Task: estimate the transition-state theory on optB88-vdW//r²SCAN+rVV10 result for the reaction O-H* + Ru(tmm)(CO)3 → O-Ru(CO)3(tmm·H)* (Ru(tmm)(CO)3 = tricarbonyl(trimethylenemethane)ruthenium) at a full inhibitor layer of benzoic acid (bound by PhCOOH + OH* → C7H5O2* + H2O; 3.4 per nm²), less one molecule per cell, on amorphous SiO<sub>2</sub> film surface with an areal OH density of 4.1/nm² (1.45 nm² cell, gas at 10 Pa) (remark: not checked against measurements; one patch of a glass that a learned potential made; the product can fall back, so it assumes a further step that takes 1 s; the slab has a lower form; with estimated vibrations).
Answer: base-10 logarithm of the per-site net rate in s⁻¹ at 150 °C, assuming no competing reactions -18.7, base-10 logarithm of the per-site net rate in s⁻¹ at 250 °C, assuming no competing reactions -17.9 and base-10 logarithm of the per-site net rate in s⁻¹ at 350 °C, assuming no competing reactions -17.3

Task: estimate the transition-state theory on rev-vdW-DF2//r²SCAN+rVV10 result for diethylzinc adsorbed on a full inhibitor layer of aniline (bound by aniline → C6H6N* + ½ H2; 4.5 per nm²), less one molecule per cell, on bare TiN(100) slab (1.78 nm² cell) (remark: not checked against measurements; its electronic state is in doubt; with estimated vibrations).
Answer: Arrhenius activation energy E<sub>a</sub>,des for desorption of the intact molecule, T = 250 °C 0.60 eV, log10(k<sub>des</sub>/s⁻¹) for molecular desorption at 150 °C 9.8, log10(k<sub>des</sub>/s⁻¹) for molecular desorption at 250 °C 11.2 and log10(k<sub>des</sub>/s⁻¹) for molecular desorption at 350 °C 12.1

Task: estimate the rev-vdW-DF2//r²SCAN+rVV10 result for the reaction SiH3Cl → SiH3* + Cl* on amorphous HfO2 with 6.7 OH per nm² (1.19 nm² cell) (remark: r2SCAN+rVV10 missed its lab check on barriers; a lower path may exist; an adduct forms first, over the path's highest saddle; one patch of a glass that a learned potential made).
Answer: activation energy E<sub>a</sub> referenced to the adsorbed state 0.04 eV, transition-state energy (relative to the separated reactants, after an earlier step) -0.47 eV and transition-state energy of an earlier step on adsorption (relative to the separated reactants) -0.26 eV

Task: estimate the transition-state theory on r²SCAN+rVV10 result for TiBr4 adsorbed on a full inhibitor layer of butanethiol (bound by BuSH → C4H9S* + ½ H2; 5.7 per nm²), less one molecule per cell, on Ru (0001), bare (1.57 nm² cell, gas at 10 Pa) (remark: not checked against measurements; it binds more strongly between the inhibitors; the adsorbed precursor is ionized, so this holds only at about one per cell; with estimated vibrations).
Answer: log10 θ<sub>eq</sub> of the intact molecule at 400 °C, neglecting reactions -5.6

Q: What does optB88-vdW//r²SCAN+rVV10 give for tricarbonyl(trimethylenemethane)ruthenium adsorbed on Cl(0.5 ML, fourfold hollow)/Cu(100) in a c(2×2) structure (1.01 nm² cell) (remark: not checked against measurements)?
A: The adsorption energy of the intact molecule, negative when bound is -0.56 eV.

Task: estimate the r²SCAN+rVV10 result for tetrakis(dimethylamido)hafnium adsorbed on a full inhibitor layer of (3-aminopropyl)triethoxysilane (bound by APTES → SiC7H18NO2* + C2H5O*; 1.3 per nm²) on W (110), bare (1.48 nm² cell) (remark: not checked against measurements; the reference layer relaxed to a lower form).
Answer: adsorption energy of the intact molecule, negative when bound -0.71 eV